## hexagonal Hf4C2SiGe (No. 187), (11-20) surface plane, 8.1 Å film
r2SCAN results
E_vac − E_F: 3.38 eV

## tetragonal SrHfPt (No. 129), (100) surface plane, 11.7 Å film
SevenNet-0 (machine-learned potential) results
surface energy γ: 0.72 J/m²

## monoclinic strontium cobalt tungstate, Mo-on-W substitution, 1 in 4
r2SCAN+rVV10 results
total spin magnetic moment of the cell: 12 μB
maximum site-projected spin moment: 2.664 μB

## orthorhombic Cd3ZnSTe3 (No. 38), neutral Te vacancy (next to 3 Cd and 1 Zn), 32-atom cell
HSE06 results
calculated maximum gap around the Fermi energy: 1.596 eV
calculated E_LUMO − E_HOMO: 1.596 eV

## tetragonal HfTa3C4 (No. 139), vanadium-on-Ta substitution (site 1 of 2), 1 in 12
PBEsol results
substitution energy: 0.77 eV

## tetragonal AuO (No. 88), N-on-O substitution, 1 in 16
PBEsol results
calculated E_LUMO − E_HOMO: 0.126 eV

## monoclinic TlAuSe (No. 12), P-on-Se substitution, 1 in 12
PBEsol results
DOS within ~0.4 eV of E_F: 0.208 states/eV per atom

## orthorhombic K4H3Cl (No. 65), Br-on-Cl substitution, 1 in 8
r2SCAN results
calculated maximum gap around the Fermi energy: 4.111 eV
calculated E_LUMO − E_HOMO: 4.111 eV

## Sr2Pd5P2 (P4/mmm), Ba substituting for Sr (16-fold site), 1 in 8
HSE06 results
DOS within ~0.4 eV of E_F: 0.326 states/eV per atom

## MgScAu2, (110)-oriented film, about 9 Å thick, with Ag for the outermost Au
LDA results
E_vac − E_F: 3.99 eV

## rhombohedral TaCoNiSi3 (No. 160), (11-20) surface plane, 5.8 Å film
PBEsol results
surface energy γ: 2.18 J/m²

## orthorhombic Al4P2AsSb (No. 38), neutral P vacancy, 48-atom cell
r2SCAN results
remark: doubtful: the moment doesn't fit the electron count, so bands are partly filled on this k-mesh
total spin magnetic moment of the cell: 0.751 μB
maximum site-projected spin moment: 0.096 μB